OH-terminated α-cristobalite SiO2(101) with 4.9 single Si-OH groups per nm², band of the rock of CH3 bonded to C (the 2nd highest in wavenumber of 5 such; 2 modes per cell) at the reacting site after the step O-HfCl3* + tBuOH → O-HfCl2(OtBu)* + HCl (earlier: HfCl4 binds at O-H and loses Cl as HCl), 1.6 nm² cell by r2SCAN+rVV10 (remark: the product may have lower forms) -> relative weight of the specified vibration in the band 70 %